DFT results

Crystal, Symmetry, Theory, Remark, Result
Rh5GaP, "P4/mmm, #123", PBEsol+DMFT, -, largest screened d-shell local moment in the paramagnetic phase 0.122 μ_B; largest instantaneous d-electron local moment 1.249 μ_B; effective mass enhancement 1.164
CrFe2Ni9, "P4/mmm, #123", HSE06, -, net spin moment 1.41 μB/atom
MnPt10, "C2/m, #12", PET-OMat-S (machine-learned potential), -, atomic volume 15.4 Å³/atom
TlCoF6, "R-3, #148", BEEF-vdW, doubtful: it includes the strain energy of another functional's geometry, E_form -1.81 eV atom⁻¹